With GGA-PBEsol, we obtain for hexagonal Ru$_{3}$Mo (P6$_{3}$/mmc) a lowest Γ-point phonon frequency excluding acoustic modes (imaginary reported as negative) of 123.6 cm-1.

With r²SCAN, we obtain for cubic PdAuSb (P2$_{1}$3) a lowest Γ-point phonon frequency excluding acoustic modes (imaginary reported as negative) of 18.02 cm-1.

Calculations on tetragonal Ru$_{2}$La$_{2}$GeSi (P4mm) (external pressure of 6 GPa) with GGA-PBEsol yield a lowest Γ-point phonon frequency excluding acoustic modes (imaginary reported as negative) of 101.2 cm-1.

With HSE06, we obtain for alpha-AgGaO2 (R-3m) (+4.5% shear strain between [11-20] and [0001]) a lowest Γ-point phonon frequency excluding acoustic modes (imaginary reported as negative) of 79.68 cm-1.